First-principles data

Boltzmann equation in r²SCAN gives CsVF$_{3}$ (space group P6$_{3}$/mmc, hexagonal) (temperature: 300) (remark: without scattering by spins) a mean lattice thermal conductivity at 300 K by the Boltzmann equation in r2SCAN of 2.18 W/(m K) and a lattice thermal conductivity in its worst direction at 300 K by the Boltzmann equation in r2SCAN of 0.73 W/(m K).